Compound & Space group & Functional & Result \\
\hline
tetragonal Cu₂GaBiSe₄ & I-4 & HSEsol & calculated band gap 1.26 eV \\
monoclinic Sc₅InAlN₇ & Cm & revTPSS & hole mass (harmonic mean over directions) 0.559 m_e \\